crystal & functional & remark & thermochemical threshold E$_{th}$(0 K) [eV] \\
\hline
gas-phase dissociative ionization e⁻ + TiF(NMe2) → TiF + NMe2⁺ + 2 e⁻ & ωB97M-V//ωB97X-D3(BJ) & not checked against measurements; unsure, as CCSD(T) disagrees; a ground state's spin is unsure; the ion is taken intact, though it has a lower isomer & 12.27 \\
the gas-phase dissociative electron attachment e⁻ + Si(OMe)3(OtBu) → Si(OMe)3 + OtBu⁻ & ωB97M-V//ωB97X-D3(BJ) & not checked against measurements & 3.71 \\
gas-phase electron-impact dissociative ionization RhO$_2$ + e⁻ → O⁺ + RhO + 2e⁻ & CCSD(T)//ωB97X-D3(BJ) & not checked against measurements; some of this molecule's thresholds have a large triples correction & 18.19 \\
Br⁻ production by DEA to gas-phase AlBr$_3$(CO) with AlBr$_2$(CO) as the neutral fragment & r²SCAN-D4//ωB97X-D3(BJ) & not checked against measurements & 0.76 \\